{"compound": "orthorhombic CCl2F2", "space_group": "Fdd2", "system": "at 3 gigapascals", "method": "SevenNet-l3i5+D3(BJ) (machine-learned potential)", "remark": "doubtful: it relaxed to a cell whose proportions differ from the given one's by over 8%", "volume [Å³ per atom]": 16.3}
{"compound": "tetragonal BaMgAsH", "space_group": "P4/nmm", "method": "SevenNet-0 (machine-learned potential)", "formation energy [eV per atom]": -0.87}
{"compound": "CaLaSe2", "space_group": "P4/mmm", "method": "HSE06", "remark": "without LO-TO splitting", "highest zone-center phonon [cm⁻¹]": 190}
{"compound": "monoclinic Ti2MnPt2CoAl2", "space_group": "C2", "method": "r²SCAN", "remark": "not the ground state; doubtful", "energy relative to the P-4m2 order [meV/atom]": -0.777}